Within rev-vdW-DF2, the reaction BHN(CH3)2* → BN(CH3)2* + H* on Mo(110) (remark: not checked against measurements) is found to have a reaction energy at infinite separation of the adsorbed species of -0.05 eV.
the reaction CH$_{3}$CH$_{2}$C(O)CHCHCHCH* + O* → CH$_{3}$CH$_{2}$C(O)CHCHCHC* + OH* on the Ru(0001) surface was studied in RPBE//rev-vdW-DF2 (remark: not checked against measurements), where its reaction energy at infinite separation of the adsorbed species equals 0.35 eV.